Simulation summary

Formula & Space group & Theory & Result \\
\hline
orthorhombic Ge$_{3}$NiV$_{12}$ & Pmmm & r²SCAN & mean atoms-in-molecules (AIM) charge on V 0.47 e; mean atoms-in-molecules (AIM) charge on Ni -1.44 e; mean atoms-in-molecules (AIM) charge on Ge -1.41 e \\
orthorhombic Ru$_{5}$V$_{6}$W & Cmmm & r²SCAN & mean atoms-in-molecules (AIM) charge on V 1.06 e; mean atoms-in-molecules (AIM) charge on W -0.63 e; mean atoms-in-molecules (AIM) charge on Ru -1.14 e \\
Ti4Ni2O & Fd-3m & r²SCAN & mean atoms-in-molecules (AIM) charge on Ti 1.17 e; mean atoms-in-molecules (AIM) charge on Ni -1.61 e; mean atoms-in-molecules (AIM) charge on O -1.48 e \\
Sr12Fe8O27 & P-1 & r2SCAN+U & mean atoms-in-molecules (AIM) charge on Sr 1.61 e; mean atoms-in-molecules (AIM) charge on Fe 1.91 e; mean atoms-in-molecules (AIM) charge on O -1.28 e \\
triclinic C$_{11}$H$_{9}$F$_{3}$N$_{4}$O$_{2}$ & P-1 & r2SCAN+rVV10 & mean atoms-in-molecules (AIM) charge on C 0.38 e; mean atoms-in-molecules (AIM) charge on H 0.18 e; mean atoms-in-molecules (AIM) charge on O -0.52 e; mean atoms-in-molecules (AIM) charge on N -0.68 e; mean atoms-in-molecules (AIM) charge on F -0.67 e \\
orthorhombic B$_{2}$Fe$_{5}$Y & Immm & r²SCAN & mean atoms-in-molecules (AIM) charge on Y 1.64 e; mean atoms-in-molecules (AIM) charge on Fe 0.06 e; mean atoms-in-molecules (AIM) charge on B -0.97 e \\
orthorhombic Ga$_{3}$Mg$_{3}$Pd$_{2}$ & Cmcm & r²SCAN & mean atoms-in-molecules (AIM) charge on Mg 1.57 e; mean atoms-in-molecules (AIM) charge on Pd -1.55 e; mean atoms-in-molecules (AIM) charge on Ga -0.54 e \\
hexagonal Ce$_{9}$Ni$_{26}$P$_{12}$ & P-6m2 & r²SCAN & mean atoms-in-molecules (AIM) charge on Ce 1.51 e; mean atoms-in-molecules (AIM) charge on Ni -0.16 e; mean atoms-in-molecules (AIM) charge on P -0.79 e \\
monoclinic Bi$_{8}$K$_{2}$Se$_{13}$ & C2/m & r2SCAN+rVV10 & mean atoms-in-molecules (AIM) charge on K 0.82 e; mean atoms-in-molecules (AIM) charge on Bi 1.14 e; mean atoms-in-molecules (AIM) charge on Se -0.83 e \\
NbVCo2Si2 & Pm & r²SCAN & mean atoms-in-molecules (AIM) charge on Nb 1.30 e; mean atoms-in-molecules (AIM) charge on V 1.18 e; mean atoms-in-molecules (AIM) charge on Co -1.05 e; mean atoms-in-molecules (AIM) charge on Si -0.20 e \\
cubic Bi$_{2}$O$_{7}$Ru$_{2}$ & Fd-3m & r²SCAN & mean atoms-in-molecules (AIM) charge on Bi 2.00 e; mean atoms-in-molecules (AIM) charge on Ru 1.86 e; mean atoms-in-molecules (AIM) charge on O -1.10 e \\
orthorhombic AsNiSc$_{2}$ & Amm2 & r²SCAN & mean atoms-in-molecules (AIM) charge on Sc 1.55 e; mean atoms-in-molecules (AIM) charge on Ni -1.43 e; mean atoms-in-molecules (AIM) charge on As -1.67 e \\
tetragonal In$_{5}$Rh$_{4}$Ru & P4/mmm & r²SCAN & mean atoms-in-molecules (AIM) charge on Ru -0.63 e; mean atoms-in-molecules (AIM) charge on Rh -0.68 e; mean atoms-in-molecules (AIM) charge on In 0.67 e \\
tetragonal InNbTa & I4mm & r²SCAN & mean atoms-in-molecules (AIM) charge on Ta 0.17 e; mean atoms-in-molecules (AIM) charge on Nb 0.29 e; mean atoms-in-molecules (AIM) charge on In -0.46 e \\
monoclinic CuNi$_{6}$Zn$_{3}$ & P2$_{1}$/m & r²SCAN & mean atoms-in-molecules (AIM) charge on Ni -0.13 e; mean atoms-in-molecules (AIM) charge on Cu -0.02 e; mean atoms-in-molecules (AIM) charge on Zn 0.26 e \\
cubic AlFe$_{4}$W & F-43m & r²SCAN & mean atoms-in-molecules (AIM) charge on W -0.12 e; mean atoms-in-molecules (AIM) charge on Fe -0.30 e; mean atoms-in-molecules (AIM) charge on Al 1.33 e \\
Rb5SbO5 & C2/c & r²SCAN & mean atoms-in-molecules (AIM) charge on Rb 0.82 e; mean atoms-in-molecules (AIM) charge on Sb 2.80 e; mean atoms-in-molecules (AIM) charge on O -1.38 e \\
trigonal Br$_{6}$RbRuTl & P312 & r2SCAN+rVV10 & mean atoms-in-molecules (AIM) charge on Rb 0.86 e; mean atoms-in-molecules (AIM) charge on Tl 0.97 e; mean atoms-in-molecules (AIM) charge on Ru 0.86 e; mean atoms-in-molecules (AIM) charge on Br -0.45 e \\
ScCu2Ga & P63/mmc & r²SCAN & mean atoms-in-molecules (AIM) charge on Sc 1.59 e; mean atoms-in-molecules (AIM) charge on Cu -0.70 e; mean atoms-in-molecules (AIM) charge on Ga -0.19 e \\
monoclinic C$_{4}$H$_{7}$I$_{2}$NS$_{2}$ & Cc & r2SCAN+rVV10 & mean atoms-in-molecules (AIM) charge on C 0.19 e; mean atoms-in-molecules (AIM) charge on H 0.07 e; mean atoms-in-molecules (AIM) charge on N -1.27 e; mean atoms-in-molecules (AIM) charge on S 0.14 e; mean atoms-in-molecules (AIM) charge on I -0.14 e \\
Zr4Fe7Si6 & Im-3m & r²SCAN & mean atoms-in-molecules (AIM) charge on Zr 1.58 e; mean atoms-in-molecules (AIM) charge on Fe -0.29 e; mean atoms-in-molecules (AIM) charge on Si -0.72 e \\
trigonal HgMgSe$_{2}$ & P3m1 & r2SCAN+rVV10 & mean atoms-in-molecules (AIM) charge on Mg 1.65 e; mean atoms-in-molecules (AIM) charge on Hg 0.44 e; mean atoms-in-molecules (AIM) charge on Se -1.04 e \\
monoclinic Au$_{7}$La$_{3}$Si$_{4}$ & C2/m & r²SCAN & mean atoms-in-molecules (AIM) charge on La 1.63 e; mean atoms-in-molecules (AIM) charge on Au -0.76 e; mean atoms-in-molecules (AIM) charge on Si 0.10 e \\
rhombohedral La$_{2}$Mg$_{2}$Ni$_{15}$ & R-3m & r²SCAN & mean atoms-in-molecules (AIM) charge on La 1.43 e; mean atoms-in-molecules (AIM) charge on Mg 1.56 e; mean atoms-in-molecules (AIM) charge on Ni -0.40 e \\
tetragonal CoHf$_{2}$Mo & P4/mmm & r²SCAN & mean atoms-in-molecules (AIM) charge on Hf 1.20 e; mean atoms-in-molecules (AIM) charge on Mo -1.15 e; mean atoms-in-molecules (AIM) charge on Co -1.25 e \\
monoclinic K$_{3}$LaTe$_{6}$Y$_{2}$ & C2/m & r2SCAN+rVV10 & mean atoms-in-molecules (AIM) charge on K 0.79 e; mean atoms-in-molecules (AIM) charge on La 1.76 e; mean atoms-in-molecules (AIM) charge on Y 1.89 e; mean atoms-in-molecules (AIM) charge on Te -1.32 e \\
tetragonal Cu$_{4}$Ge$_{3}$SiY$_{2}$ & P-4m2 & r²SCAN & mean atoms-in-molecules (AIM) charge on Y 1.73 e; mean atoms-in-molecules (AIM) charge on Cu -0.36 e; mean atoms-in-molecules (AIM) charge on Ge -0.59 e; mean atoms-in-molecules (AIM) charge on Si -0.25 e \\
SrPd4Ga2 & P42/mnm & r²SCAN & mean atoms-in-molecules (AIM) charge on Sr 1.38 e; mean atoms-in-molecules (AIM) charge on Pd -0.51 e; mean atoms-in-molecules (AIM) charge on Ga 0.32 e \\
Zn5Ga7 & C2/m & r²SCAN & mean atoms-in-molecules (AIM) charge on Zn 0.02 e; mean atoms-in-molecules (AIM) charge on Ga -0.01 e \\
tetragonal PPd$_{5}$Tl & P4/mmm & r²SCAN & mean atoms-in-molecules (AIM) charge on Pd -0.10 e; mean atoms-in-molecules (AIM) charge on Tl 0.43 e; mean atoms-in-molecules (AIM) charge on P 0.05 e \\
CaPd6Si4 & P-6m2 & r²SCAN & mean atoms-in-molecules (AIM) charge on Ca 1.40 e; mean atoms-in-molecules (AIM) charge on Pd -0.56 e; mean atoms-in-molecules (AIM) charge on Si 0.50 e \\
trigonal BaIrO$_{6}$Sb & P312 & r²SCAN & mean atoms-in-molecules (AIM) charge on Ba 1.72 e; mean atoms-in-molecules (AIM) charge on Ir 2.06 e; mean atoms-in-molecules (AIM) charge on Sb 2.98 e; mean atoms-in-molecules (AIM) charge on O -1.13 e \\